DFT results

We ran PBEsol on trigonal Hf3RhCu2Al3 in P31m and found that its DOS within ~0.4 eV of E_F is 0.653 states/eV per atom.